Computed values

crystal & case & functional & remark & result \\
\hline
OH-terminated α-cristobalite SiO2(101) with 4.9 OH nm⁻² as single silanols & reaction O-W(NtBu)2(NMe2)* + N2H4 → O-W(NtBu)2(NHNH2)* + HNMe2 (co-reactant's ligand exchange; following O-H* + W(NtBu)2(NMe2)2 → O-W(NtBu)2(NMe2)* + HNMe2; the grafted W is bonded to one O of the surface), computational cell spanning 1.63 nm^2 & transition-state theory on rev-vdW-DF2//r²SCAN+rVV10 & r2SCAN+rVV10 missed its lab check on barriers; a higher saddle may lie on the way; a lower path may exist & lg(r/s⁻¹) per vacant site for reaction from the gas phase at 100 °C and 1 Torr -3.7; lg(r/s⁻¹) per vacant site for reaction from the gas phase at 200 °C and 1 Torr -2.7; lg(r/s⁻¹) per vacant site for reaction from the gas phase at 300 °C and 1 Torr -1.9; lg(r/s⁻¹) per vacant site for reaction from the gas phase at 400 °C and 1 Torr -1.4; log10(k/s⁻¹) from the adsorbed state at 100 °C -0.9; log10(k/s⁻¹) from the adsorbed state at 200 °C 2.1 \\
Si(100)-(2×1), with one H on each dimer atom & reaction Si-H* + AlCl3 → Si-Cl* + AlHCl2 (ligand's swap with surface hydrogen), 1.18 nm² cell & transition-state theory on rev-vdW-DF2//r²SCAN+rVV10 & not checked against measurements; the products lie above the transition state & lg(r/s⁻¹) per vacant site for reaction from the gas phase at 100 °C and 1 Torr 0.2; lg(r/s⁻¹) per vacant site for reaction from the gas phase at 200 °C and 1 Torr 0.4; lg(r/s⁻¹) per vacant site for reaction from the gas phase at 300 °C and 1 Torr 0.6; lg(r/s⁻¹) per vacant site for reaction from the gas phase at 400 °C and 1 Torr 0.7; log10(k/s⁻¹) from the adsorbed state at 100 °C 2.1; log10(k/s⁻¹) from the adsorbed state at 200 °C 4.3 \\
(111)-oriented germanium in which every top surface atom carries one H atom & etch step (*Ge)GeHCl2 + H2O(g) → *GeH + GeHCl2(OH)(g) (H2O breaking the last Ge-Ge back bond), lateral cell size: 1.25 nm² & transition-state theory on HSE06-D3(BJ)//r²SCAN+rVV10 with a ωB97M-V cluster correction & r2SCAN+rVV10 missed its lab check on barriers & log10 of the rate of passage through the TS in s⁻¹ per free site from the gas-phase reactant at 1 Torr and 25 °C -28.7; log10 of the rate of passage through the TS in s⁻¹ per free site from the gas-phase reactant at 1 Torr and 250 °C -15.6; log10 of the rate of passage through the TS in s⁻¹ per free site from the gas-phase reactant at 1 Torr and 600 °C -8.4; log10(k/s⁻¹) for barrier crossing from the adsorbed state at 25 °C -23.2; log10(k/s⁻¹) for barrier crossing from the adsorbed state at 250 °C -8.8 \\
(0001) surface of β-Si3N4 covered with NH2 (6.0 nm⁻²) and NH (6.0 nm⁻²) & reaction N-H* + SiH2Me2 → N-SiHMe2* + H2 (first ligand exchange), computational cell spanning 1.50 nm^2 & transition-state theory on r²SCAN+rVV10 & this method missed its lab check on barriers & lg(r/s⁻¹) per vacant site for reaction from the gas phase at 100 °C and 1 Torr -14.4; lg(r/s⁻¹) per vacant site for reaction from the gas phase at 200 °C and 1 Torr -11.2; lg(r/s⁻¹) per vacant site for reaction from the gas phase at 300 °C and 1 Torr -9.1; lg(r/s⁻¹) per vacant site for reaction from the gas phase at 400 °C and 1 Torr -7.6; log10(k/s⁻¹) from the adsorbed state at 100 °C -7.1; log10(k/s⁻¹) from the adsorbed state at 200 °C -3.1 \\